Computed values

Calculations on the reaction H* + H* → H2(g) (recombinative desorption) at two bonded surface atoms (Ga-H and Sb-H) on otherwise bare GaSb(110) (lateral cell area of 1.58 nm²) with r²SCAN+rVV10 yield a d(H–H) at the TS (bond formed) of 1.21 Å, a TS bond length of the Ga–H bond that is cleaved of 1.66 Å, a TS bond length of the Sb–H bond that is cleaved of 2.01 Å and a lower bound on the TS imaginary frequency of 1068 cm^-1.
With TASK on r²SCAN geometries, we obtain for InSb (F-43m) with Sn on 6.25% of the In sites (9.0×10²⁰ cm⁻³) (periodic array of neutral dopants, at the undoped r2SCAN+rVV10 lattice, no spin-orbit coupling) (remark: not checked against measurements; the sampled k-points may miss some valleys) an E_F relative to the CB edge (undoped host, equal number of excess electrons, jellium countercharge) of 1.116 eV.
Calculations on an O atom (bonded to 2 Ga; 2.94 Å from the defect) at an O vacancy (charge 0; the missing O was bonded to 1 In and 2 Ga; nearest metals Ga at 1.3 Å, Ga at 1.4 Å, In at 2.6 Å, Ga at 3.3 Å and In at 3.7 Å) in amorphous In-Ga oxide (In:Ga = 1:5) with LAK on r²SCAN geometries (remark: such values missed their lab check; a learned potential made the glass) yield a ¹⁷O quadrupolar coupling constant C_Q of -6.72 MHz.
Calculations on the gas-phase reaction SiBr(NH₂)₃ + NH₃ → Si(NH₂)₄ + HBr with transition-state theory with Eckart tunneling on ωB97M-V//ωB97X-D3(BJ) (remark: this method missed its lab check on rates) yield a log₁₀ of the rate coefficient in cm³ molecule⁻¹ s⁻¹ at 100 °C in the high-pressure limit of -21.5, a log₁₀ of the rate coefficient in cm³ molecule⁻¹ s⁻¹ at 200 °C in the high-pressure limit of -19.9, a log₁₀ of the rate coefficient in cm³ molecule⁻¹ s⁻¹ at 300 °C in the high-pressure limit of -18.8 and a log₁₀ of the rate coefficient in cm³ molecule⁻¹ s⁻¹ at 400 °C in the high-pressure limit of -18.1.
Calculations on the gas-phase reaction Ca(dmap)2 + H2O → Ca(OH)(dmap) + Hdmap (dmap: 1-dimethylamino-2-propoxo) with transition-state theory on CCSD(T)//PBE0-D3(BJ) (remark: not checked against measurements; the saddle lies below the separated products; the reactants first form a complex; the barrier from the reactants' complex may be much higher) yield a log10 of the rate per molecule in s⁻¹ at a co-reactant partial pressure of 100 Pa and 200 °C of 2.9.
With r²SCAN+rVV10, we obtain for the band of the bend of OH bonded to two Al and Ru (mixed with the bend of OH bonded to two Al; the 3rd highest in wavenumber of 3 such; 2 modes per cell) at the reacting site after the step O-H* + RuCp2 → O-Ru(C5H5)* + CpH on hydroxyl-covered (0001) face of alpha-Al₂O₃ with 15.3 bridged OH groups/nm² (A_cell = 1.4 nm²) (remark: such values missed their lab check in r2SCAN+rVV10; the product may have lower forms) a harmonic wavenumber of the lowest mode in the band of 882 cm^-1, a highest harmonic normal-mode frequency within the band of 899 cm^-1, a harmonic vibrational frequency for an electric field normal to the surface of 897 cm^-1 and a harmonic IR band position for light polarized parallel to the surface of 883 cm^-1.
With rev-vdW-DF2, we obtain for HCO adsorbed on Mo(110) precovered with 7.1 CO per nm² (1.12 nm² cell) (remark: this method missed its lab check on clean surfaces; the layer rearranges into a higher form than its reference, and a lower one may exist) a formation energy relative to CH₄(g), H₂O(g) and H₂(g) of 0.70 eV and a ΔE_ads relative to the clean surface (positive = weaker adsorption) of 0.51 eV.
Calculations on Mg-Ta co-doped Pbcn HfO₂ (3.12 cat.% Mg, 6.25 cat.% Ta) (fully relaxed Hf₂₉Ta₂MgO₆₄ supercell, one special quasi-random structure) with HSE06 on r²SCAN+rVV10 geometries (remark: not checked against measurements) yield a HOMO energy relative to the polar Pca2_1 phase, anion-aligned of -0.29 eV and a CBO with respect to the polar Pca21 phase, aligned at the anions of 0.19 eV.
With r²SCAN on r²SCAN+rVV10 geometries, we obtain for the adsorbed product of the step Ta(NMe2)5 → Ta(NMe2)4* + NMe2* on clean (111) surface of iridium (θ = 0.98 nm⁻²) (remark: the product may have lower forms) a post-adsorption work function φ of 3.37 eV.
With transition-state theory with Eckart tunneling on ωB97M-V//ωB97X-D3(BJ), we obtain for the gas-phase ligand exchange WH2Cp2 + AlI3 → WHCp2I + AlHI2 (remark: not checked against measurements; the pair may be trapped as a complex) a log₁₀ of the rate coefficient in cm³ molecule⁻¹ s⁻¹ at 100 °C in the high-pressure limit of -20.7, a log₁₀ of the rate coefficient in cm³ molecule⁻¹ s⁻¹ at 200 °C in the high-pressure limit of -19.8, a log₁₀ of the rate coefficient in cm³ molecule⁻¹ s⁻¹ at 300 °C in the high-pressure limit of -19.1 and a log₁₀ of the rate coefficient in cm³ molecule⁻¹ s⁻¹ at 400 °C in the high-pressure limit of -18.7.
Calculations on the vacancy-hydrogen pair (V_{La}–Hᵢ) in hexagonal La₂O₃ (P3̄m1, no. 164) (charge -2, C1 but nearly Cs symmetry, local vibrational mode: the 2nd highest of 3, a bend or wag of H across its bond to O) with PBEsol at r²SCAN's lattice yield a harmonic vibrational frequency of 600 cm^-1.
With r²SCAN, we obtain for an O atom (bonded to 4 In; 3.09 Å from the defect) at an O vacancy (charge 0; the missing O was bonded to 3 In and 1 Ga; nearest metals In at 1.8 Å, In at 2.0 Å, Ga at 2.1 Å, In at 2.7 Å and Ga at 3.7 Å) in amorphous In-Ga-O with In:Ga = 3:1 (remark: such values missed their lab check; a learned potential made the glass; it may ionize in a larger cell) a ¹⁷O quadrupolar coupling constant C_Q of -2.72 MHz and a quadrupole asymmetry parameter η of 0.22.
Calculations on C14 Os₂Y with HSE06 (remark: not checked against measurements; the lattice has imaginary phonons at 295 K in one or more functionals; this method has a lower state, which isn't used) yield a ballistic conductance per unit area across the (0001) plane of 0.674 ×10¹⁵ S/m², a ballistic conductance per unit area across the (101̄0) plane of 0.531 ×10¹⁵ S/m², a ballistic conductance per unit area across the (112̄0) plane of 0.541 ×10¹⁵ S/m², a ballistic conductance per unit area across the (101̄1) plane of 0.611 ×10¹⁵ S/m² and a mean ballistic G/A, averaged over all planes of 0.617 ×10¹⁵ S/m².
Calculations on gaseous ScI2(OH) (name: hydroxodiiodoscandium) with binary-encounter-Bethe (BEB) theory on G0W0 levels//ωB97X-D3(BJ) (remark: not checked against measurements) yield a total EI cross section (70 eV) of 16.7 Å², a total EI cross section (100 eV) of 15.5 Å², a total EI cross section (200 eV) of 11.6 Å², a total EI cross section (500 eV) of 6.57 Å² and a total EI cross section (1000 eV) of 3.93 Å².
Calculations on IrCl3 adsorbed on Si-terminated IrSi(011) (axes b < a < c) precovered with 12.7 H per nm² (1.57 nm² cell) with rev-vdW-DF2 (remark: this method missed its lab check on clean surfaces; it may split as it lands; a bond is so stretched that an adsorbate may be little more than its pieces; an adsorbed state may be short-lived) yield a ΔE_ads relative to the clean surface (positive = weaker adsorption) of 0.65 eV.
Calculations on Ge interstitial in amorphous SiBCN with an H content of 8% (ensemble mean over amorphous models, lowest-energy site in each) with PBEsol on r²SCAN geometries (remark: not checked against measurements; the glass is a bond-switching model; the guest binds to a flaw of the glass in some cells; this method may prefer other sites; charge or spin leaves the guest in some cells; a charge between them is left out, as it didn't stay on the guest; inside a band) yield a (4+/2+) defect level above the top of the valence band of -0.79 eV.
With CCSD(T)//ωB97X-D3(BJ), we obtain for the gas-phase dissociative electron attachment e⁻ + CuCp(C2H4) → CuCp⁻ + C2H4 (remark: not checked against measurements; a structure keeps a stray imaginary mode) a 0 K thermochemical threshold energy of 1.15 eV.
Calculations on the boron-nitrogen pair (B_{Si}–N_{O}) in N₂OSi₂ (Cmc2₁, no. 36) (charge state +2, C1 symmetry) with r²SCAN (remark: the ground state's spin is unsure) yield a nitrogen–nitrogen bond distance in the defect centre of 1.279 Å, a shortest B–N bond length at the defect of 1.383 Å and a net μ_spin of 0 μ_B.
Calculations on the gas-phase dissociative ionization e⁻ + Te(NH2)(OtBu) → Te(NH2) + OtBu⁺ (rearranged) + 2 e⁻ with CCSD(T)//ωB97X-D3(BJ) (remark: not checked against measurements) yield a 0 K thermochemical threshold energy of 8.43 eV.
With ωB97M-V//ωB97X-D3(BJ), we obtain for the product complex of the gas-phase reaction Hf(CH3O)(MeCp)2(CH3) + SiH(NH2)3 → HfH(CH3O)(MeCp)(CH3) + Si(NH2)3(cyclo[C(CH3)CHCHCHCH]) (singlet; second reactant: a molecular model of a hydride on nitride; surface modeled: silicon nitride) (remark: not checked against measurements) a H_rel (298 K, separated reactants as zero) of 70.9 kJ/mol.
With r²SCAN, we obtain for a free-standing 1.08 nm diameter [2-1-10] nanowire of NTa₂ (P3̄m1, no. 164) (modeled as a periodic Ta₁₄N₇ cell of 21 atoms) a bond deficit of the ideal cut normalised to the bulk bond count (r_cut = 2.61 Å) of 12 % and a share of atoms with fewer nearest neighbours than in the bulk (ideal cut) of 33 %.
With HSE06 on r²SCAN geometries, we obtain for anatase TiO2 (I41/amd) with Hf on 6.25% of the Ti sites (1.8×10²¹ cm⁻³) (periodic array of neutral dopants, at the undoped r2SCAN lattice, no spin-orbit coupling) (remark: not checked against measurements) a scattering potential of the dopant for conduction electrons (product of cell volume and r.m.s. matrix element, wave vector change 0.66 Å⁻¹, 0.12 eV from the band edge) of 41 eV Å³.
Calculations on tantalum diffusion by exchange with a vacancy in CMo (P6̄m2, no. 187) (replacing molybdenum, with a molybdenum-site vacancy as its partner) with RPBE on r²SCAN geometries (remark: the same calculation in r2SCAN missed its lab check) yield a diffusion activation energy at constant vacancy concentration of 2.76 eV.
Calculations on the exchange reaction NbBr₅(g) + BCl₃(g) → NbBr₄Cl(g) + BBrCl₂(g) with ωB97M-V//ωB97X-D3(BJ) (remark: not checked against measurements) yield a H(products) − H(reactants) at 298 K of 10.5 kJ/mol, a ΔG_rxn (100 °C, 1 bar) of 4.1 kJ/mol, a ΔG_rxn (200 °C, 1 bar) of 2.2 kJ/mol, a ΔG_rxn (300 °C, 1 bar) of 0.3 kJ/mol and a ΔG_rxn (400 °C, 1 bar) of -1.7 kJ/mol.
Calculations on thermal ALD of Cu from [Cu(MeNC(Me)NMe)]2 and CH₃CH₂OH (precursor first) on Cu(111) (doses: 10 Pa for 2 s then 100 Pa for 10 s, with 5 s purges, Me-amd: N,N'-dimethylacetamidinate) with a mean-field microkinetic model on r²SCAN+rVV10//rev-vdW-DF2 (worse than guessing on published processes) (remark: this model missed its lab check; the precursor already loosens a ligand as it lands; the model has no sink for the precursor's carbon, so any that stays limits growth; unlimited, CVD-like growth from an endless supply of gas) yield a net GPC (Cu, 100 °C) of 5.1 atoms/nm² and a net GPC (Cu, 200 °C) of 89 atoms/nm².
With LAK on r²SCAN geometries, we obtain for an H atom (of a hydroxyl; nearest O at 0.974 and 1.84 Å; its O has Zn at 2.05 Å (which has 5 O), Zn at 2.05 Å (4 O)) at interstitial H (charge -1; as a hydroxyl; nearest metals Zn at 2.5 Å, Zn at 2.7 Å, In at 2.8 Å, In at 2.8 Å and In at 3.0 Å) in amorphous In-Zn-O with In:Zn = 1:1 (remark: such values missed their lab check, which had only other elements; a learned potential made the glass; it may ionize in a larger cell; metals trap two of the electrons, and in HSE06 such forms are almost never as stable as charge +1) a C_Q (e²qQ/h) of ²H of 0.261 MHz and a quadrupole asymmetry parameter η of 0.04.
With optB86b-vdW on r²SCAN geometries, we obtain for tantalum-site iridium in CTa₂ (P3̄m1, no. 164) (remark: not checked against measurements) a defect formation energy of dissolved Ir, chemical potentials fixed by bulk Ir and bulk Ta of 1.77 eV.
With HSE06 on r²SCAN+rVV10 geometries, we obtain for Er-doped, O-deficient tetragonal Hf₀.₅Zr₀.₅O₂ (P42/nmc) with Er on 6.25% of cation sites and compensating vacancies on 1.56% of O sites (coherent with the (111) plane of the polar phase at -2% biaxial strain, in its own most stable orientation, one SQS supercell (Hf₁₅Zr₁₅Er₂O₆₃)) (remark: not checked against measurements; the tetragonal cell is distorted, and is tetragonal only on average; 4f levels left out) a HOMO energy relative to the polar Pca2_1 film, anion-aligned of -0.10 eV and a conduction-band-minimum shift from the polar Pca21 film's value, anion-aligned of 0.84 eV.
Calculations on the reaction Al(CH₃)I* → AlI* + CH₃* on Al/Cu-terminated η2-CuAl(001) (axes b < c < a) with rev-vdW-DF2 yield an Al-C bond length in the transition state (breaking bond) of 3.12 Å, a TS imaginary mode frequency with a frozen slab (absolute value) of 16 cm^-1, a net Bader charge on the adsorbate in the activated complex of -0.90 e and a ΔZPE‡ (forward) of -0.01 eV.
With dielectric-dependent range-separated hybrid r²SCAN, we obtain for an adatom of Ge on free-standing monolayer 2H-MoTe2 (remark: the defect holds the carrier little better than the perfect sheet does; a charge is only barely stable; such values missed their lab check) a (0/1-) defect level above the top of the valence band of 1.82 eV, a (0/1-) defect level below the bottom of the conduction band of 0.08 eV and an ε(0/-1) vs. vacuum of -3.58 eV.
Calculations on HCl on the Ni-terminated (100) surface of δ-Ni₂Si (axes b < a < c) bearing 9.6 SiCl species per nm² (lateral cell area: 1.05 nm²) with optB88-vdW//rev-vdW-DF2 (remark: the same calculation in rev-vdW-DF2 missed its lab check on clean surfaces; an adsorbed state may be short-lived; it binds differently on the clean surface) yield a ΔE_ads relative to the clean surface (positive = weaker adsorption) of 0.24 eV.
With HSE06 ΔSCF, we obtain for a Ga atom (bonded to 3 N at 1.86 to 1.88 Å; 0.0 Å from the defect's centre; 1.0 Å into the GaN from the interface) at a Ga dangling bond (backed by three N) (charge +1; 1.0 Å into the GaN from the interface) in a stack of SiO2 on GaN(1-100) (remark: atoms' shifts narrowly missed their lab check; one small model of the interface) a ΔBE (Ga 2p, same atom, with defect minus without) of 2.15 eV.